| Formula | Symmetry | System | Functional | Remark | Result |
|---|---|---|---|---|---|
| TiSi | No. 62 | P(Si) | LAK + defect scattering theory | not checked against measurements; only the initial slope, as a whole at.% may add far less; may not be converged with the cell's size | residual resistivity in the dilute limit (averaged over directions) 4.40 μΩ cm per at.% |
| CoSi2 | No. 225 | Zn(Si) | PBEsol + defect scattering theory | not checked against measurements | residual resistivity in the dilute limit 6.41 μΩ cm per at.% |